Relaxed structures from a DFT study of N on Se's site at the Zn core of the 30° Shockley partial in ZnSe (F-43m)

They can include metastable forms and reference structures, such as a clean host or a free molecule. Learned potentials proposed many of the starting structures, and made any amorphous part.

The defect in the dipole's cell (NSe287Zn288, net moment 1 μB), relaxed in r2SCAN:
576
Lattice="21.4935 -19.6491 0.9503 20.2659 19.6491 -1.1305 0 0 16.0278" pbc="T T T"
Zn 27.24 10.239 -0.517
Se 27.237 12.674 -0.478
Se 15.692 6.119 -0.384
Se 22.667 6.123 -0.352
Zn 24.969 6.947 -0.415
Se 17.99 9.387 -0.378
Se 24.941 9.394 -0.427
Zn 13.33 10.2 -0.444
Zn 20.306 10.206 -0.374
Se 13.352 12.672 -0.441
Zn 15.681 13.471 -0.363
Zn 22.632 13.49 -0.38
Zn 22.738 3.672 -0.284
Zn 18.008 6.929 -0.349
Se 20.316 12.662 -0.349
Se 22.67 15.944 -0.307
Zn 18.069 16.761 -0.263
Zn 13.711 0.41 -0.062
Zn 20.616 0.403 -0.097
Se 16.158 -3.691 0.134
Se 30.172 -3.525 0.124
Zn 18.452 -2.865 0.071
Zn 25.438 -2.849 0.08
Se 13.917 -6.974 0.33
Zn 30.18 -6.009 0.285
Zn 11.546 -2.881 0.285
Zn 9.29 -6.174 0.537
Se 9.276 -3.749 0.603
Zn 32.502 -2.913 0.578
Se 37.229 -3.713 0.662
Zn 4.723 -2.86 0.761
Se 39.679 -0.424 0.813
Se 4.829 -0.405 0.896
Se 32.77 -0.417 0.888
Zn 37.388 0.412 0.853
Zn 9.399 0.329 0.998
Zn 2.549 0.43 0.973
Se 37.579 2.861 1.067
Zn 5.12 3.688 1.201
Zn 33.07 3.783 1.215
Se 33.067 6.204 1.28
Zn 30.73 0.663 1.416
Se 9.815 2.782 1.36
Zn 7.517 6.923 1.393
Se 30.749 3.032 1.455
Se 12.164 6.062 1.527
Zn 28.414 7.003 1.457
Se 28.409 9.434 1.473
Zn 26.085 13.492 1.541
Zn 12.179 3.562 1.576
Zn 26.202 3.651 1.607
Se 26.145 6.108 1.573
Zn 14.484 6.897 1.606
Zn 21.497 6.937 1.649
Se 14.492 9.371 1.568
Se 21.468 9.389 1.627
Zn 16.813 10.188 1.622
Zn 23.779 10.211 1.583
Se 16.837 12.653 1.641
Se 23.775 12.659 1.614
Se 23.913 2.848 1.727
Se 16.956 2.852 1.717
Zn 19.261 3.667 1.739
Se 19.188 6.121 1.661
Zn 19.16 13.475 1.659
Se 19.21 15.935 1.732
Zn 21.535 16.772 1.711
Se 28.68 -0.411 1.815
Se 14.873 -0.425 1.949
Se 21.819 -0.414 1.907
Zn 17.153 0.404 1.904
Zn 24.126 0.404 1.861
Se 24.257 -16.766 2.114
Zn 19.634 -15.947 2.141
Se 19.633 -3.678 2.082
Se 26.654 -3.658 2.115
Zn 14.977 -2.873 2.13
Zn 21.94 -2.865 2.065
Zn 28.996 -2.862 2.131
Se 19.702 -13.495 2.212
Se 26.663 -13.496 2.225
Zn 22.024 -12.668 2.191
Se 22.045 -10.212 2.207
Zn 17.416 -9.391 2.248
Zn 24.368 -9.396 2.22
Se 17.387 -6.946 2.222
Se 24.361 -6.937 2.18
Zn 19.696 -6.128 2.169
Zn 26.681 -6.12 2.217
Zn 15.119 -12.649 2.3
Se 15.106 -10.213 2.331
Se 29.019 -10.242 2.305
Se 31.341 -6.915 2.314
Zn 12.749 -6.148 2.335
Se 12.702 -3.72 2.285
Zn 31.333 -9.401 2.384
Zn 10.459 -9.408 2.482
Se 10.446 -6.978 2.527
Zn 33.679 -6.165 2.509
Se 33.73 -3.69 2.575
Zn 8.138 -2.875 2.618
Se 5.829 -3.72 2.747
Zn 36.078 -2.9 2.671
Zn 40.851 0.418 2.827
Se 8.24 -0.495 2.897
Se 36.238 -0.433 2.86
Zn 6.015 0.389 2.924
Zn 33.988 0.462 2.895
Se 1.381 -0.415 2.961
Zn 36.472 3.712 3.085
Se 6.271 2.846 3.207
Se 34.151 2.889 3.2
Zn 31.91 7.013 3.299
Zn 8.666 3.53 3.382
Se 8.672 6.047 3.401
Zn 29.562 3.814 3.473
Se 29.592 6.226 3.456
Zn 10.988 6.902 3.506
Se 10.997 9.388 3.452
Zn 27.242 10.237 3.489
Se 27.236 12.671 3.529
Se 13.427 2.814 3.622
Se 15.687 6.11 3.621
Zn 24.976 6.938 3.581
Se 17.987 9.383 3.629
Se 24.944 9.386 3.576
Zn 13.324 10.19 3.561
Zn 20.304 10.203 3.633
Se 13.35 12.663 3.567
Zn 15.68 13.465 3.644
Zn 22.631 13.486 3.629
Se 27.344 2.872 3.657
Zn 15.735 3.646 3.694
Zn 22.745 3.671 3.726
Se 22.673 6.12 3.653
Zn 18.004 6.923 3.657
Se 20.313 12.659 3.658
Se 22.667 15.94 3.703
Zn 18.07 16.758 3.745
Zn 27.515 0.44 3.825
Se 20.449 2.85 3.753
Se 11.416 -0.52 3.908
Se 18.336 -0.415 3.919
Se 25.258 -0.428 3.914
Zn 13.643 0.352 3.933
Zn 20.633 0.402 3.898
Se 20.77 -16.778 4.136
Zn 23.102 -15.946 4.119
Se 16.157 -3.684 4.139
Se 23.125 -3.681 4.084
Zn 18.453 -2.864 4.076
Zn 25.444 -2.885 4.096
Se 23.173 -13.488 4.192
Zn 18.565 -12.666 4.225
Zn 25.503 -12.675 4.222
Se 18.569 -10.217 4.247
Se 25.53 -10.211 4.23
Zn 20.885 -9.398 4.212
Se 20.864 -6.945 4.177
Se 27.864 -6.93 4.239
Zn 16.217 -6.129 4.227
Zn 23.18 -6.136 4.174
Se 30.202 -3.612 4.214
Se 16.248 -13.493 4.292
Zn 13.943 -9.398 4.343
Zn 27.859 -9.404 4.292
Se 13.917 -6.963 4.332
Zn 30.188 -6.107 4.313
Zn 11.554 -2.874 4.324
Se 11.629 -10.208 4.471
Zn 9.283 -6.161 4.55
Se 9.266 -3.741 4.611
Zn 32.549 -2.914 4.58
Se 37.228 -3.718 4.673
Zn 4.72 -2.866 4.773
Se 39.695 -0.428 4.827
Se 4.812 -0.411 4.91
Se 32.773 -0.418 4.882
Zn 37.412 0.413 4.877
Zn 2.535 0.429 4.978
Se 37.583 2.862 5.079
Zn 5.105 3.689 5.196
Zn 33.078 3.786 5.226
Se 33.066 6.205 5.288
Zn 30.736 0.659 5.42
Se 9.902 2.785 5.443
Zn 7.508 6.929 5.369
Se 30.753 3.027 5.471
Se 12.182 6.11 5.535
Zn 28.417 7.011 5.475
Se 28.41 9.439 5.483
Zn 26.091 13.497 5.547
Zn 12.211 3.635 5.581
Se 26.139 6.137 5.594
Zn 14.504 6.917 5.612
Se 14.496 9.386 5.576
Se 21.471 9.388 5.633
Zn 16.818 10.195 5.628
Zn 23.784 10.208 5.589
Se 23.781 12.659 5.62
Se 23.908 2.848 5.746
Se 16.954 2.852 5.719
Zn 19.261 3.663 5.743
Zn 26.18 3.696 5.666
Se 19.19 6.118 5.667
Zn 21.5 6.935 5.656
Se 16.837 12.658 5.65
Zn 19.16 13.477 5.667
Se 19.209 15.936 5.743
Zn 21.533 16.774 5.719
Zn 10.295 0.324 5.817
Se 21.796 -0.421 5.927
Se 28.692 -0.403 5.926
Zn 17.153 0.404 5.907
Zn 24.088 0.403 5.909
Se 14.869 -0.425 5.951
Se 24.247 -16.767 6.121
Se 19.63 -3.681 6.088
Se 26.639 -3.672 6.136
Zn 14.986 -2.868 6.142
Zn 21.937 -2.872 6.074
Zn 19.639 -15.948 6.151
Se 19.704 -13.496 6.221
Se 26.657 -13.497 6.226
Zn 22.026 -12.671 6.201
Se 22.044 -10.215 6.216
Zn 24.366 -9.403 6.23
Se 17.384 -6.947 6.228
Se 24.356 -6.942 6.189
Zn 19.693 -6.131 6.177
Zn 26.679 -6.141 6.232
Zn 28.962 -2.88 6.174
Zn 15.12 -12.648 6.307
Se 15.104 -10.212 6.337
Se 29.015 -10.243 6.306
Zn 17.415 -9.392 6.255
Se 31.348 -6.943 6.344
Zn 12.754 -6.162 6.349
Se 12.716 -3.734 6.3
Zn 31.338 -9.427 6.397
Zn 10.461 -9.409 6.492
Se 10.448 -6.981 6.53
Zn 33.684 -6.174 6.519
Se 33.731 -3.697 6.591
Zn 8.157 -2.873 6.646
Zn 36.081 -2.904 6.683
Se 5.843 -3.71 6.755
Zn 40.851 0.416 6.848
Se 8.21 -0.443 6.864
Se 36.233 -0.437 6.868
Zn 5.974 0.456 6.911
Zn 33.983 0.457 6.912
Se 1.381 -0.415 6.977
Zn 36.47 3.709 7.097
Se 6.277 2.891 7.204
Se 34.148 2.884 7.211
Zn 31.909 7.009 7.313
Zn 8.667 3.654 7.366
Se 8.664 6.124 7.397
Zn 29.561 3.806 7.503
Se 29.592 6.219 7.468
Zn 10.999 6.916 7.526
Se 11 9.401 7.477
Zn 27.242 10.237 7.502
Se 27.238 12.672 7.538
Se 13.447 2.843 7.626
Se 15.692 6.119 7.629
Zn 24.972 6.943 7.611
Se 17.989 9.386 7.634
Se 24.943 9.39 7.589
Zn 13.327 10.196 7.574
Zn 20.306 10.204 7.638
Se 13.348 12.669 7.584
Zn 22.633 13.488 7.632
Se 27.34 2.872 7.686
Zn 15.758 3.66 7.706
Zn 22.742 3.671 7.747
Se 22.671 6.12 7.664
Zn 18.009 6.928 7.663
Se 20.316 12.66 7.663
Zn 15.679 13.468 7.657
Se 22.671 15.942 7.707
Se 20.445 2.85 7.763
Zn 18.066 16.759 7.757
Se 18.332 -0.416 7.928
Se 25.258 -0.428 7.94
Zn 13.712 0.41 7.949
Zn 20.629 0.402 7.924
Se 11.465 -0.466 7.965
Zn 27.514 0.446 7.964
Se 20.77 -16.779 8.149
Zn 23.103 -15.947 8.132
Se 16.159 -3.69 8.148
Se 23.119 -3.682 8.093
Zn 18.453 -2.865 8.084
Zn 25.436 -2.885 8.127
Se 23.175 -13.49 8.202
Zn 18.562 -12.668 8.233
Zn 25.509 -12.682 8.233
Se 25.53 -10.217 8.24
Zn 20.882 -9.399 8.22
Se 20.861 -6.947 8.185
Zn 16.217 -6.134 8.235
Zn 23.176 -6.137 8.184
Se 30.196 -3.619 8.227
Se 16.245 -13.496 8.299
Se 18.567 -10.219 8.254
Zn 27.861 -9.419 8.306
Se 13.919 -6.97 8.345
Se 27.862 -6.942 8.252
Zn 30.182 -6.112 8.331
Zn 11.547 -2.881 8.299
Zn 13.943 -9.404 8.353
Se 11.627 -10.211 8.481
Zn 9.291 -6.174 8.553
Se 9.277 -3.75 8.616
Zn 32.544 -2.913 8.596
Se 37.224 -3.716 8.688
Zn 4.723 -2.861 8.775
Se 39.676 -0.427 8.84
Se 4.83 -0.406 8.911
Se 32.758 -0.423 8.887
Zn 37.384 0.409 8.901
Zn 9.401 0.33 9.009
Zn 2.55 0.429 8.99
Se 37.575 2.858 9.092
Zn 5.12 3.687 9.216
Zn 33.066 3.772 9.243
Se 33.064 6.194 9.298
Se 9.816 2.782 9.374
Zn 7.517 6.92 9.411
Zn 30.723 0.647 9.459
Se 30.745 3.018 9.495
Se 12.164 6.062 9.542
Zn 28.415 6.997 9.493
Se 28.409 9.429 9.493
Zn 12.179 3.562 9.589
Se 26.139 6.118 9.612
Zn 14.484 6.896 9.62
Se 14.492 9.369 9.583
Se 21.468 9.388 9.64
Zn 16.814 10.186 9.635
Zn 23.778 10.212 9.596
Se 23.775 12.66 9.627
Zn 26.085 13.492 9.555
Se 16.955 2.851 9.729
Zn 26.196 3.667 9.724
Se 19.188 6.119 9.674
Zn 21.496 6.936 9.665
Se 16.839 12.65 9.656
Zn 19.161 13.473 9.672
Se 19.212 15.933 9.748
Zn 21.536 16.771 9.724
Se 23.909 2.847 9.761
Zn 19.26 3.666 9.754
Se 21.813 -0.416 9.944
Zn 17.152 0.402 9.916
Se 14.872 -0.427 9.961
Se 28.69 -0.393 10.03
Zn 24.117 0.406 9.953
Se 24.257 -16.767 10.13
Se 19.627 -3.681 10.096
Se 26.639 -3.663 10.149
Zn 14.977 -2.874 10.144
Zn 21.932 -2.867 10.084
Zn 19.632 -15.95 10.16
Se 19.699 -13.497 10.23
Se 26.663 -13.498 10.242
Zn 22.022 -12.671 10.207
Se 22.042 -10.215 10.223
Zn 24.364 -9.4 10.236
Se 17.384 -6.949 10.238
Se 24.355 -6.941 10.196
Zn 19.693 -6.131 10.187
Zn 26.674 -6.125 10.237
Zn 28.973 -2.86 10.191
Zn 15.116 -12.654 10.317
Se 15.103 -10.218 10.346
Se 29.018 -10.244 10.327
Zn 17.414 -9.394 10.264
Se 12.701 -3.721 10.299
Zn 31.33 -9.401 10.417
Se 31.333 -6.911 10.377
Zn 12.748 -6.15 10.351
Zn 10.458 -9.411 10.503
Se 10.446 -6.981 10.543
Zn 33.675 -6.161 10.534
Se 33.714 -3.686 10.613
Zn 8.139 -2.876 10.631
Zn 36.065 -2.9 10.696
Se 5.83 -3.72 10.76
Zn 40.852 0.417 10.848
Se 8.243 -0.496 10.908
Se 36.186 -0.433 10.89
Zn 6.018 0.39 10.938
Se 1.381 -0.416 10.977
Zn 33.91 0.435 10.965
Zn 36.455 3.701 11.108
Se 6.273 2.847 11.222
Se 34.135 2.867 11.227
Zn 31.897 6.992 11.322
Zn 8.668 3.531 11.397
Se 8.674 6.048 11.418
Zn 29.529 3.763 11.549
Se 29.587 6.185 11.479
Zn 10.989 6.903 11.524
Se 11 9.389 11.476
Zn 27.24 10.238 11.506
Se 27.234 12.672 11.544
Se 13.426 2.812 11.635
Se 15.687 6.108 11.634
Zn 24.965 6.952 11.61
Se 17.988 9.382 11.641
Se 24.939 9.397 11.593
Zn 13.326 10.193 11.577
Zn 20.304 10.203 11.645
Se 13.352 12.665 11.585
Zn 22.631 13.487 11.641
Se 27.344 2.762 11.711
Zn 15.734 3.645 11.707
Se 22.666 6.122 11.67
Zn 18.004 6.922 11.67
Se 20.315 12.659 11.671
Zn 15.681 13.467 11.659
Se 22.669 15.941 11.715
Se 20.441 2.851 11.77
Zn 22.738 3.671 11.759
Zn 18.068 16.759 11.759
Se 11.413 -0.521 11.923
Se 18.323 -0.419 11.935
Zn 13.641 0.351 11.944
Zn 20.616 0.402 11.923
Se 25.309 -0.42 11.971
Zn 23.104 -15.943 12.135
Se 23.111 -3.682 12.099
Zn 18.448 -2.868 12.092
Zn 25.418 -2.871 12.143
Se 20.772 -16.778 12.153
Se 23.174 -13.485 12.207
Zn 18.556 -12.671 12.242
Zn 25.505 -12.668 12.238
Se 25.532 -10.203 12.246
Zn 20.882 -9.4 12.228
Se 20.864 -6.948 12.194
Zn 16.212 -6.135 12.242
Zn 23.18 -6.135 12.195
Se 16.152 -3.69 12.154
Se 16.239 -13.503 12.309
Se 18.566 -10.222 12.262
Zn 27.86 -9.39 12.311
Se 13.913 -6.972 12.347
Se 27.862 -6.914 12.257
Se 30.151 -3.529 12.281
Zn 11.553 -2.876 12.338
Zn 27.646 0.279 12.31
Zn 13.936 -9.408 12.359
Zn 30.162 -6.032 12.361
Se 11.624 -10.226 12.487
Zn 9.282 -6.162 12.565
Se 9.265 -3.742 12.626
Zn 32.517 -2.858 12.607
Se 37.228 -3.717 12.689
Zn 4.721 -2.865 12.786
Se 39.681 -0.427 12.84
Se 4.815 -0.41 12.924
Se 32.583 -0.381 12.923
Zn 37.392 0.409 12.893
Zn 2.539 0.431 12.991
Se 37.582 2.859 13.094
Zn 5.108 3.694 13.21
Zn 33.013 3.724 13.249
Se 33.044 6.158 13.303
Zn 7.511 6.938 13.384
Zn 30.348 0.459 13.524
Se 9.903 2.785 13.458
Se 30.717 2.879 13.5
Se 12.185 6.107 13.548
Zn 28.412 7.004 13.485
Se 28.408 9.434 13.495
Zn 12.212 3.633 13.596
Se 26.134 6.133 13.605
Zn 14.506 6.916 13.625
Se 14.5 9.384 13.589
Se 21.468 9.391 13.648
Zn 16.821 10.195 13.642
Zn 23.779 10.215 13.605
Se 23.78 12.665 13.635
Zn 26.09 13.499 13.561
Se 16.948 2.851 13.733
Zn 26.199 3.688 13.666
Se 19.185 6.12 13.681
Zn 21.495 6.938 13.671
Se 16.841 12.657 13.662
Zn 19.163 13.477 13.68
Zn 21.536 16.775 13.731
Zn 10.296 0.324 13.834
Se 23.91 2.843 13.759
Zn 19.254 3.665 13.758
Se 19.212 15.936 13.753
Se 21.785 -0.422 13.942
N 28.669 -0.365 13.894
Zn 17.143 0.403 13.921
Zn 24.081 0.386 13.933
Zn 28.839 -2.326 14.027
Se 14.861 -0.428 13.965
Se 24.251 -16.765 14.135
Se 19.624 -3.685 14.104
Se 26.682 -3.595 14.139
Zn 21.931 -2.871 14.092
Zn 19.637 -15.945 14.165
Se 19.706 -13.492 14.235
Se 26.66 -13.491 14.24
Zn 22.029 -12.662 14.215
Se 22.054 -10.204 14.23
Zn 24.377 -9.376 14.245
Se 17.38 -6.955 14.243
Se 24.383 -6.912 14.204
Zn 19.689 -6.135 14.192
Zn 26.709 -6.07 14.247
Zn 14.984 -2.871 14.157
Zn 15.094 -12.671 14.322
Se 29.019 -10.232 14.32
Zn 17.405 -9.402 14.269
Se 12.713 -3.737 14.314
Se 15.094 -10.23 14.351
Zn 31.336 -9.403 14.411
Se 31.347 -6.917 14.356
Zn 12.752 -6.166 14.363
Zn 10.458 -9.415 14.504
Se 10.447 -6.986 14.543
Zn 33.682 -6.15 14.528
Se 33.722 -3.678 14.6
Zn 8.157 -2.873 14.66
Zn 36.067 -2.895 14.692
Se 5.843 -3.708 14.769
Se 8.21 -0.442 14.879
Se 36.189 -0.427 14.869
Zn 33.912 0.447 14.889
Zn 40.853 0.418 14.852
Zn 5.975 0.458 14.925
Se 1.383 -0.413 14.986
Zn 36.458 3.707 15.105
Se 6.278 2.892 15.217
Se 34.142 2.874 15.223
Zn 31.902 7.001 15.318
Zn 8.668 3.655 15.38
Se 8.666 6.125 15.409
Zn 27.684 0.301 15.462
Zn 29.547 3.79 15.462
Se 29.59 6.206 15.472
Zn 11.001 6.916 15.536
Se 11.005 9.4 15.479
Se 13.446 2.842 15.642
Se 27.36 2.791 15.642
Zn 15.757 3.66 15.722
Se 20.44 2.852 15.775
Se 18.322 -0.417 15.941
Se 25.338 -0.402 15.908
Se 11.464 -0.466 15.982
Zn 23.106 -15.942 16.144
Se 23.128 -3.673 16.105
Se 20.774 -16.776 16.159
Se 23.179 -13.484 16.214
Zn 18.558 -12.667 16.244
Zn 25.513 -12.67 16.245
Zn 20.884 -9.395 16.231
Se 20.868 -6.942 16.197
Zn 16.215 -6.136 16.248
Zn 23.184 -6.127 16.194
Se 16.241 -13.497 16.311
Se 18.568 -10.217 16.267
Se 25.538 -10.204 16.252
Zn 27.868 -9.392 16.315
Se 27.877 -6.913 16.259
Zn 13.939 -9.409 16.365
Se 11.626 -10.218 16.492
